First-principles data

Task: estimate the r²SCAN+rVV10 with HSE06 band edges result for the VN(100)–monolayer GeS interface (remark: this method failed a lab check: a barrier's change between two contacts, against spectra).
Answer: electron barrier 0.412 eV and hole barrier 1.987 eV

Q: What does HSE06 give for Al substituting for Ge or Si at the C49-TiSi<sub>2</sub>(010)/Si<sub>0.5</sub>Ge<sub>0.5</sub>(001) interface (1.62 x 10^14 cm^-2) (remark: a nearly equal site gives another shift; an idealized interface; the same calculation in r2SCAN failed its lab check)?
A: The electron barrier is 0.82 eV and the hole barrier is 0.11 eV.

Q: What does r²SCAN+rVV10 with HSE06 band edges give for a film of hexagonal NiSb(0001) on hexagonal CdSe(11-20) (remark: this method failed a lab check: a barrier's change between two metals on one substrate)?
A: The electron barrier is 0.00 eV and the hole barrier is 1.46 eV.

Task: estimate the r²SCAN+rVV10 with HSE06 band edges result for a film of monoclinic NbSb<sub>2</sub>(001) on hexagonal GaN(11-20) (remark: this method failed a lab check: a barrier's change between two metals on one substrate).
Answer: electron barrier 0.98 eV and hole barrier 2.22 eV

Task: estimate the r²SCAN+rVV10 with HSE06 band edges result for a film of bcc Cr(100) on loellingite FeAs<sub>2</sub>(101) (remark: this method failed a lab check: a barrier's change between two metals on one substrate).
Answer: electron barrier 0.77 eV and hole barrier 0.55 eV

Q: What does r²SCAN with HSE06 band edges give for VNi<sub>2</sub> deposited on H-terminated diamond(111) (remark: this method failed its lab check)?
A: The electron barrier is 4.49 eV and the hole barrier is 0.80 eV.

Task: estimate the r²SCAN+rVV10 with HSE06 band edges result for CoAl(110) deposited on Zr-terminated SrZrO<sub>3</sub>(101) (orthorhombic perovskite structure).
Answer: electron barrier 2.12 eV

Q: What does r²SCAN with hybrid band edges give for a-Nd<sub>0.9</sub>In<sub>0.1</sub>O<sub>1.5</sub> on Ge (remark: a learned potential made the glass; this method failed its lab check; 4f levels left out)?
A: The electron barrier is 2.263 eV and the hole barrier is 1.672 eV.

Q: What does r²SCAN with HSE06 band edges give for V<sub>2</sub>Ga<sub>5</sub> deposited on GaN(10-10) (remark: this method failed its lab check)?
A: The electron barrier is 1.03 eV and the hole barrier is 2.13 eV.

Q: What does r²SCAN with hybrid band edges give for amorphous Ga0.6Si0.4O1.7 on GaN (remark: a learned potential made the glass; this method failed a lab check: barrier for electrons)?
A: The electron barrier is 1.624 eV.

Q: What does r²SCAN+rVV10 with HSE06 band edges give for P63/mmc Os(0001) on C2/c Y2SiO5(11-1) (remark: this method failed a lab check: a barrier's change between two metals on one substrate)?
A: The electron barrier is 3.11 eV and the hole barrier is 3.45 eV.

Q: What does r²SCAN+rVV10 with HSE06 band edges give for a film of tetragonal CuMnAs(100) on rhombohedral Ba<sub>3</sub>Nb<sub>2</sub>O<sub>8</sub>(01-12) (remark: this method failed a lab check: a barrier's change between two metals on one substrate)?
A: The electron barrier is 1.76 eV and the hole barrier is 4.43 eV.

Task: estimate the r²SCAN with HSE06 band edges result for Gd<sub>5</sub>Si<sub>3</sub> deposited on Si(111), with Cl segregated at the interface (remark: this method failed its lab check; 4f levels left out).
Answer: electron barrier 0.27 eV and hole barrier 0.85 eV

Task: estimate the r²SCAN+rVV10 with HSE06 band edges result for Ta(110) deposited on SrO-terminated SrTiO<sub>3</sub>(001) (cubic perovskite structure) (remark: the interface didn't stay intact).
Answer: electron barrier -0.03 eV

Q: What does r²SCAN+rVV10 with HSE06 band edges give for a film of cubic FeNi<sub>3</sub>(100) on wolframite InNbO<sub>4</sub>(010) (remark: this method failed a lab check: a barrier's change between two metals on one substrate)?
A: The electron barrier is 1.13 eV and the hole barrier is 3.74 eV.

Task: estimate the r²SCAN+rVV10 with HSE06 band edges result for the HfTe<sub>2</sub>–monolayer MoTe<sub>2</sub> interface (remark: this method failed a lab check: a barrier's change between two contacts, against spectra).
Answer: electron barrier 1.072 eV and hole barrier 0.304 eV

Task: estimate the r²SCAN+rVV10 with HSE06 band edges result for a film of cubic LaPt<sub>2</sub>(110) on hexagonal CaP(10-10) (remark: this method failed a lab check: a barrier's change between two metals on one substrate).
Answer: electron barrier 0.59 eV and hole barrier 0.44 eV

Q: What does r²SCAN with HSE06 band edges give for ZrAs on 6H-SiC(0001) (remark: this method failed its lab check)?
A: The electron barrier is 1.04 eV and the hole barrier is 1.87 eV.

Task: estimate the r²SCAN with HSE06 band edges result for HfRh on GaN(0001) (remark: this method failed its lab check).
Answer: electron barrier 0.65 eV and hole barrier 2.50 eV

Q: What does r²SCAN+rVV10 with HSE06 band edges give for the HfN(100)–monolayer WSSe (Se side down) interface (remark: this method failed a lab check: a barrier's change between two contacts, against spectra)?
A: The electron barrier is 0.349 eV and the hole barrier is 1.581 eV.

Task: estimate the r²SCAN+rVV10 with HSE06 band edges result for Rh(001) deposited on AlN(10−10) (wurtzite structure).
Answer: electron barrier 3.43 eV

Q: What does r²SCAN+rVV10 with HSE06 band edges give for Pm-3m NdHg(111) on P-3m1 ZrS2(0001) (remark: this method failed a lab check: a barrier's change between two metals on one substrate; 4f levels left out)?
A: The electron barrier is 0.29 eV and the hole barrier is 1.38 eV.

Q: What does r²SCAN with HSE06 band edges give for VPt<sub>3</sub> deposited on diamond(110) (remark: this method failed its lab check)?
A: The electron barrier is 4.14 eV and the hole barrier is 1.16 eV.

Task: estimate the r²SCAN+rVV10 with HSE06 band edges result for Cu(111) deposited on Hf-terminated SrHfO<sub>3</sub>(101) (orthorhombic perovskite structure).
Answer: electron barrier 2.77 eV

Task: estimate the r²SCAN with hybrid band edges result for a-Hf<sub>0.7</sub>Sr<sub>0.3</sub>O<sub>1.7</sub> on SiGe (remark: a learned potential made the glass; this method failed its lab check).
Answer: electron barrier 2.19 eV and hole barrier 2.999 eV

Task: estimate the r²SCAN with HSE06 band edges result for NiSi<sub>2</sub> deposited on Si(110), with Pt segregated at the interface (remark: this method failed its lab check).
Answer: electron barrier 0.50 eV and hole barrier 0.62 eV

Q: What does r²SCAN+rVV10 with HSE06 band edges give for the Ag(110)–monolayer GaSe interface (remark: this method failed a lab check: a barrier's change between two contacts, against spectra)?
A: The electron barrier is 0.529 eV and the hole barrier is 2.459 eV.

Q: What does r²SCAN+rVV10 with HSE06 band edges give for P4/mmm Sr2Nb5O9(001) on Imma SiB3(010) (remark: this method failed a lab check: a barrier's change between two metals on one substrate)?
A: The electron barrier is 0.93 eV and the hole barrier is 1.26 eV.

Task: estimate the r²SCAN+rVV10 with HSE06 band edges result for P4/mmm FePt(101) on P42/mnm MgF2(101) (remark: this method failed a lab check: a barrier's change between two metals on one substrate).
Answer: electron barrier 3.38 eV and hole barrier 6.26 eV

Task: estimate the r²SCAN+rVV10 with HSE06 band edges result for Au(111) deposited on Bi<sub>2</sub>O<sub>3</sub>(−101) (bismite structure).
Answer: electron barrier 2.16 eV

Q: What does r²SCAN+rVV10 with HSE06 band edges give for Fd-3m TiW(110) [bcc (110)] on Pnma CaTiO3(001) (remark: this method failed a lab check: a barrier's change between two metals on one substrate)?
A: The electron barrier is 0.21 eV and the hole barrier is 3.71 eV.

Q: What does r²SCAN with HSE06 band edges give for CaSi deposited on InP(001) (remark: this method failed a lab check: a barrier's change between two contacts on one III–V crystal; this method failed a lab check: a barrier's change between two nitrides or other such compounds on Si or Ge)?
A: The electron barrier is 0.12 eV and the hole barrier is 1.21 eV.